Computed values

At the r²SCAN level, substitutional Si on Al sites at the IrAl(110)/O-terminated α-quartz SiO2(0001) coincidence interface (interfacial solute density of one atom per 1.27 nm², 10:6 surface cells in coincidence at 0°, SiO2 side strained by 1.4% and -0.6%) (remark: not checked against measurements; an idealized interface, with no sites tried inside the SiO2; the partner has distorted; the host has moments that may be an artifact; the conductor would break within itself first; the fracture surfaces are metastable; the bare oxygen-rich face may have a lower form) shows a free-surface segregation energy from a substitutional site in bulk IrAl (negative if bound) (solute on the IrAl fracture surface) of -1.87 eV.